Formula & Space group & Case & experimental value & Theory & Remark & Result \\
\hline
copper antimony disulphide & Pmn2$_1$, #31 & (100)-oriented surface, 5.8 Å film & - & PET-MAD-S 1.6 (machine-learned potential) & - & γ$_{surf}$ 0.37 J m⁻² \\
galaxite (manganese aluminum oxide) & - & silver incorporated on the manganese sublattice (Ag$_{Mn}$), 1 in 8 & - & AM05 & doubtful: it includes the strain energy of another functional's geometry & substitution energy 3.14 eV \\
AlGa$_3$P$_3$As & Cm, #8 & (010)-oriented surface, 5.9 Å film & - & LDA & - & electron affinity 5.19 eV \\
fcc nickel & - & - & saturation moment per atom = 0.606 μB (at absolute zero) & RPBE & - & net magnetization 0.64 μB per atom \\